{"formula": "amorphous InGaZnO4 with a low mass density of 5.53 g cm⁻³", "case": "hydroxyl's O at interstitial H (charge +1)", "xc": "LAK with a full core hole on r2SCAN geometries", "remark": "such values missed their lab check; a learned potential made the glass; some sites aren't minima in HSE06; some sites include a lasting rearrangement of the glass", "site-averaged O K-edge XANES onset energy (16 sites, 0.25 Mb cross-section criterion, 1 eV broadening, energy scale aligned with the measured ZnO peak) [eV]": 533.48, "photon energy at which the O K-edge absorption cross-section rises to 0.25 Mb (lowest of 16 sites, 1 eV broadening, calibrated on the experimental ZnO peak) [eV]": 532.54, "maximum O K-edge absorption onset over 16 sites (cross-section threshold 0.25 Mb, 1 eV broadening, calibrated to the measured ZnO peak) [eV]": 534.40, "1σ spread in the O K-edge onset energy across 16 sites [eV]": 0.54, "O K-edge XAS centroid (528–548 eV, 1 eV broadening, calibrated to the measured ZnO peak, averaged over 16 sites) [eV]": 539.44, "O K-edge absorption centroid (528–548 eV, 1 eV broadening, calibrated to the measured ZnO peak, minimum over 16 sites) [eV]": 539.06}
{"formula": "a-In–Ga–Zn–O with cation ratio In:Ga:Zn = 2:1:2", "case": "O atom (neighbours Zn at 1.94 Å (which has 4 O), Zn at 2.05 Å (4 O), In at 2.15 Å (6 O), In at 2.21 Å (5 O)), quenched, defect-free, sample ID 4, 1 eV broadening applied, energy calibrant: measured ZnO peak", "xc": "r2SCAN with half a core hole", "remark": "such values missed their lab check; a learned potential made the glass", "O K-edge absorption onset at a cross section of 0.25 Mb [eV]": 531.58, "center of gravity of the O K-edge absorption from 528 to 548 eV [eV]": 538.63, "energy position E_max of the only O K-edge XAS maximum [eV]": 536.8}